Computed values

Compound & Space group & Case & lab value & Method & Remark & Result \\
\hline
GaPd$_{2}$La & No. 33 & neutral vacancy on the Ga sublattice (VGa) & - & DFT-r2SCAN & - & net moment change per monovacancy (ΔM$_{vac}$) 0.00 μB \\
Ti3SnO & Pm-3m & - & - & DFT-r2SCAN & - & bulk modulus K 136 GPa \\
ZrHf$_{7}$Mg$_{16}$O$_{32}$ & No. 12 & - & - & DFT-r2SCAN & - & ρ 5.21 g cm⁻³; E$_{hull}$ (compound itself excluded from the hull) 90 meV atom⁻¹; cohesive energy E$_{c}$ 6.24 eV/atom \\
K$_{2}$AsP$_{2}$ & No. 69 & - & - & optB86b-vdW & - & magnetic moment per atom 0.00 μ_B/atom \\
AlIrY(100) surface & No. 62 & - & - & DFT-r2SCAN & - & specific surface energy 1.53 J/m2 \\
Ba3V2O8 & R-3m & - & - & r²SCAN+rVV10, Reuss's bound at 300 K & - & bulk modulus in the Reuss approximation at room temperature from the r2SCAN meta-GGA 77.3 GPa \\
Cu$_{3}$Zr$_{4}$As$_{8}$ & No. 115 & - & - & DFT-r2SCAN & - & bulk modulus K 117 GPa \\
A15 chromium metal(310) surface & - & no spin & Cr (bcc, Im-3m): mean surface energy = 2.2 J/m² & DFT-r2SCAN & - & specific surface energy 3.75 J/m2 \\
BaSb2P & C2/m & - & - & r²SCAN+rVV10 & - & magnetic moment per atom 0.00 μ_B/atom \\
Sc2ZrN3 & I4/mmm & (110) surface & - & DFT-r2SCAN & on (110), N next to Zr, H to N and Zr & r2SCAN activation energy for dissociation of adsorbed NH$_{3}$ 0.59 eV; r2SCAN transition-state energy for NH$_{3}$ dissociation -0.149 eV \\
AlIn$_{2}$Sb$_{3}$ & No. 119 & H interstitial (H$_{i}$) & - & the study of a defect (r²SCAN+rVV10, against HSE06's band edges) & - & defect formation energy at mid-gap under the most favorable growth conditions 1.73 eV \\
Bi$_{4}$Au$_{2}$Sr(100) surface & No. 136 & slab: large & - & DFT-r2SCAN & - & OH adsorption energy using the regularized-restored SCAN (r²SCAN) functional -1.52 eV \\
AlAc$_{3}$Se$_{6}$(110) surface & No. 36 & - & - & r²SCAN+rVV10 & - & specific surface energy 0.62 J/m2 \\
ZnFe$_{3}$Sb$_{8}$(001) surface & No. 10 & - & - & DFT-r2SCAN & - & vacuum work function 4.63 eV \\
ZnBa$_{2}$O$_{3}$ & No. 15 & - & - & DFT-r2SCAN & - & energy separation to the next conduction band at the CBM 0.61 eV; minimum splitting between the top two valence bands near the VBM 0.00 eV; effective hole mass m$_{h}$* along the direction of smallest mass 1.21 m0; maximum eigenvalue of the hole effective-mass tensor 36.07 m0; absolute VBM offset between spin channels 0.00 eV; energy separation to the next band at the valence band maximum 0.07 eV \\
CoRh2Pb3 & Pmma & - & - & DFT-r2SCAN & - & largest local moment 1.66 μB; J$_{s}$ 0.03 T; absolute spin polarisation at the Fermi level 10 %; lowest energy among non-FM spin configurations, referenced to FM -47 meV per magnetic atom \\
Cu$_{4}$Ca$_{3}$ & No. 63 & - & - & DFT-r2SCAN & - & ΔE$_{f}$ -0.10 eV/atom \\
Zr$_{3}$Y$_{2}$Si$_{4}$ & No. 14 & - & - & DFT-r2SCAN & - & modulus of rigidity 76 GPa; E-modulus 186 GPa \\
SnZnTi$_{6}$(221) surface & No. 200 & - & - & DFT-r2SCAN & - & specific surface energy 1.88 J/m2 \\
alpha-aluminium oxide & No. 167 & - & shear modulus = 152 GPa (α (corundum), ceramic, 99.5% alumina, 3.87 g/cm3), Young's modulus = 379 GPa (sapphire, single crystal) & DFT-r2SCAN & - & modulus of rigidity 165 GPa; E-modulus 407 GPa \\
nickel hexacyanoplatinate & No. 225 & - & - & DFT-r2SCAN & - & volume per atom 20.1 Å^3/atom \\
Sc15GaTa16O64 & C2 & - & - & DFT-r2SCAN & - & magnetic moment per atom 0.00 μ_B/atom \\
Ba3Sn2 & P4/mbm & - & - & DFT-r2SCAN & - & ΔE$_{f}$ -0.71 eV/atom \\
TiGa$_{4}$O$_{8}$ & No. 12 & - & - & DFT-r2SCAN & - & modulus of rigidity 79 GPa; E-modulus 206 GPa \\
V$_{4}$YbO$_{8}$ & No. 14 & - & - & DFT-r2SCAN & - & magnetic moment per atom 0.46 μ_B/atom \\
K2Cu(C2H3O2N3)2·4H2O & P21/c & - & - & DFT-r2SCAN & - & modulus of rigidity 8 GPa; E-modulus 21 GPa \\
Ga$_{5}$Cd$_{4}$KS$_{12}$(1$\bar{1}$0) surface & No. 1 & - & - & r²SCAN+rVV10 & - & specific surface energy 0.61 J/m2 \\
RuGa$_{15}$Zn$_{8}$O$_{32}$ & No. 166 & - & - & r²SCANh & the magnetic order is undecided & magnetic moment per atom 0.02 μ_B/atom \\
CrAgP$_{2}$Se$_{6}$ & No. 5 & - & - & r²SCAN+rVV10 & - & calculated E$_{gap}$ 0.83 eV \\
InSrBaSbO$_{6}$ & No. 216 & - & - & r²SCAN, averaged at 300 K, over all directions & - & ⟨m$_{h}$*⟩ 2.02 m0 \\
gamma-caesium lead iodide & No. 62 & - & - & DFT-HSE06 & - & calculated E$_{gap}$ 3.23 eV \\
AlCr$_{3}$C$_{2}$ MAX phase & - & - & - & DFT-PBEsol & - & bulk modulus K 215 GPa \\